Simulation summary

Compound, Case, Method, Remark, net Bader charge of the N normalized to interface area [e/nm²]
the bcc Mo(110) / 7.5 N atoms per nm² / CsCl-type NiAl(110) junction, "listed from the bottom up, matched at 9:6 surface cells, strained by up to 2.5%, each crystal's close-packed rows turned from the last one's by 16°", r²SCAN, an idealized interface; a lower structure may exist, -11.4
the bcc W(110) / 12.3 N atoms per nm² / bcc W(110) junction, "listed from the bottom up, close-packed rows parallel", r²SCAN, an idealized interface, -18.7
the fcc Cu(001) / 7 N atoms per nm² / fcc Cu(001) junction, "listed from the bottom up, close-packed rows parallel", r²SCAN, an idealized interface, -8.6
"bcc Mo(110)–fcc Cu(111) heterointerface (interfacial N, Γ = 7.8 atoms/nm²)", "listed from the bottom up, matched at 11:14 surface cells, strained by up to 1.7%, each crystal's close-packed rows turned from the last one's by 4°", r²SCAN, an idealized interface, -11.3